An In atom (bonded to 4 O; to 5 O without the defect; 2.57 Å from the defect) at an O vacancy (charge 0; the missing O was bonded to 2 In, 1 Ga and 1 Zn; nearest metals Zn at 1.8 Å, Ga at 1.9 Å, In at 2.6 Å, In at 2.6 Å and Ga at 3.3 Å) in amorphous InGaZnO4 of low density (4.75 g/cm³) was studied in r²SCAN (remark: such values missed their lab check, which had only other elements; a learned potential made the glass), where its C_Q (e²qQ/h) of ¹¹⁵In equals 385 MHz and its EFG asymmetry parameter η equals 0.46.